Computed values

Calculations on Co2NiPtB4 (space group #8) with HSEsol+SOC (remark: doubtful: the cell and its end members may not have kept one structure) yield a ΔH_mix relative to CoNiB2 (C2/m) and CoPtB2 (C2/m) of 11.43 meV per atom.